Crystal, Symmetry, Functional, Remark, Result
ZnVAsO6, P-31c, r²SCAN + SOC, -, Seebeck coefficient at zero doping and 900 K with 1/τ(E) ∝ DOS(E) -789 μV K⁻¹
Bi2 Pt3 Se2, I213, HSE06 + SOC, -, Seebeck coefficient at zero doping and 300 K with 1/τ(E) ∝ DOS(E) -2 μV K⁻¹; Seebeck coefficient at zero doping and 600 K with 1/τ(E) ∝ DOS(E) -5 μV K⁻¹; Seebeck coefficient at zero doping and 900 K with 1/τ(E) ∝ DOS(E) -10 μV K⁻¹
Al2 In1 Sb3, Cc, HSE06 + SOC, -, Seebeck coefficient at zero doping and 900 K with 1/τ(E) ∝ DOS(E) 175 μV K⁻¹
S4 Y2 Zn1, Fd-3m, r²SCAN + SOC, "The undoped crystal's own electrons and holes change the coefficient by 10 μV/K or more up to 10¹⁸ per cm³ at 900 K, and the second set's often at heavier doping and lower temperature too. Those values hang on the gap, and on giving electrons and holes the same relaxation time. r2SCAN usually makes a gap too narrow. HSE06 gives these bands a gap of 1.61 eV", Seebeck coefficient at zero doping and 600 K with 1/τ(E) ∝ DOS(E) -889 μV K⁻¹; Seebeck coefficient at zero doping and 900 K with 1/τ(E) ∝ DOS(E) -598 μV K⁻¹
cubic nickel diphosphide, -, r²SCAN + SOC, "The undoped crystal's own electrons and holes change the coefficient by 10 μV/K or more up to 10²⁰ per cm³ at 300 K, up to 10²⁰ at 600 K and up to 10²¹ at 900 K, and the second set's often at heavier doping and lower temperature too. Those values hang on the overlap, and on giving electrons and holes the same relaxation time. r2SCAN can close a real gap. HSE06 gives these bands no gap", Seebeck coefficient at zero doping and 300 K with 1/τ(E) ∝ DOS(E) 99 μV K⁻¹; Seebeck coefficient at zero doping and 600 K with 1/τ(E) ∝ DOS(E) 83 μV K⁻¹; Seebeck coefficient at zero doping and 900 K with 1/τ(E) ∝ DOS(E) 69 μV K⁻¹
AlGeS, R-3m, HSE06 + SOC, -, Seebeck coefficient at zero doping and 600 K with 1/τ(E) ∝ DOS(E) 556 μV K⁻¹; Seebeck coefficient at zero doping and 900 K with 1/τ(E) ∝ DOS(E) 374 μV K⁻¹
Ba1 P4 Pd2, I4/mmm, HSE06 + SOC, -, Seebeck coefficient at zero doping and 300 K with 1/τ(E) ∝ DOS(E) -1 μV K⁻¹; Seebeck coefficient at zero doping and 600 K with 1/τ(E) ∝ DOS(E) -11 μV K⁻¹; Seebeck coefficient at zero doping and 900 K with 1/τ(E) ∝ DOS(E) -15 μV K⁻¹
MgHg2Te3, Cc, r²SCAN + SOC, "The undoped crystal's own electrons and holes change the coefficient by 10 μV/K or more up to 10¹⁸ per cm³ at 600 K and up to 10¹⁹ at 900 K, and the second set's often at heavier doping and lower temperature too. Those values, of which some even have their sign reversed, hang on the gap, and on giving electrons and holes the same relaxation time. r2SCAN usually makes a gap too narrow. HSE06 gives these bands a gap of 0.77 eV", Seebeck coefficient at zero doping and 300 K with 1/τ(E) ∝ DOS(E) -744 μV K⁻¹; Seebeck coefficient at zero doping and 600 K with 1/τ(E) ∝ DOS(E) -360 μV K⁻¹; Seebeck coefficient at zero doping and 900 K with 1/τ(E) ∝ DOS(E) -235 μV K⁻¹
Ca1 Cd1 Sn1, P-62m, r²SCAN + SOC, "The undoped crystal's own electrons and holes change the coefficient by 10 μV/K or more up to 10²⁰ per cm³ at 300 K, up to 10²⁰ at 600 K and up to 10²⁰ at 900 K, and the second set's often at heavier doping and lower temperature too. Those values, of which some even have their sign reversed, hang on the overlap, and on giving electrons and holes the same relaxation time. r2SCAN can close a real gap. HSE06 gives these bands no gap", Seebeck coefficient at zero doping and 300 K with 1/τ(E) ∝ DOS(E) 20 μV K⁻¹; Seebeck coefficient at zero doping and 600 K with 1/τ(E) ∝ DOS(E) 6 μV K⁻¹; Seebeck coefficient at zero doping and 900 K with 1/τ(E) ∝ DOS(E) -1 μV K⁻¹
Ag4 P10 Sn1, R3m, HSE06 + SOC, -, Seebeck coefficient at zero doping and 300 K with 1/τ(E) ∝ DOS(E) -89 μV K⁻¹; Seebeck coefficient at zero doping and 600 K with 1/τ(E) ∝ DOS(E) -88 μV K⁻¹; Seebeck coefficient at zero doping and 900 K with 1/τ(E) ∝ DOS(E) -84 μV K⁻¹
La1 Pd1 Sc1 Se3, P21/m, HSE06 + SOC, -, Seebeck coefficient at zero doping and 300 K with 1/τ(E) ∝ DOS(E) -74 μV K⁻¹; Seebeck coefficient at zero doping and 600 K with 1/τ(E) ∝ DOS(E) -104 μV K⁻¹; Seebeck coefficient at zero doping and 900 K with 1/τ(E) ∝ DOS(E) -107 μV K⁻¹
Hg4BeSe5, I-4, r²SCAN + SOC, "The undoped crystal's own electrons and holes change the coefficient by 10 μV/K or more up to 10¹⁹ per cm³ at 300 K, up to 10¹⁹ at 600 K and up to 10²⁰ at 900 K, and the second set's often at heavier doping and lower temperature too. Those values, of which some even have their sign reversed, hang on the gap, and on giving electrons and holes the same relaxation time. r2SCAN usually makes a gap too narrow. HSE06 gives these bands a gap of 0.50 eV", Seebeck coefficient at zero doping and 300 K with 1/τ(E) ∝ DOS(E) -75 μV K⁻¹; Seebeck coefficient at zero doping and 600 K with 1/τ(E) ∝ DOS(E) -37 μV K⁻¹; Seebeck coefficient at zero doping and 900 K with 1/τ(E) ∝ DOS(E) -31 μV K⁻¹